Simulation summary

| Crystal | Symmetry | Theory | ⟨d⟩ from the Re site to its 13 NNs [Å] |
|---|---|---|---|
| monoclinic GeRe₂Si | P2₁, No. 4 | DFT-r2SCAN | 2.767 |